r2SCAN meta-GGA predicts that ScAl3N4 (Amm2) ((010) biaxial strain, ε = -1%) has a lattice constant a of 3.142 Å, a lattice constant b of 6.437 Å, a lattice constant c of 8.922 Å, a density of 3.348 g/cm³, a mean distance to the nearest neighbour of 1.908 Å and a shortest distance from Sc to its first shell of neighbours of 2.014 Å.